First-principles data

## TaPd3 (Pmmn, no. 59), fixed TaNi3 cell
DFT-PBEsol results
bulk modulus: 643 GPa